| Compound | Space group | Method | Heat of formation [eV/atom] |
|---|---|---|---|
| HgIn4Sr6 | P4/mmm | DFT (r2SCAN) | -0.5 |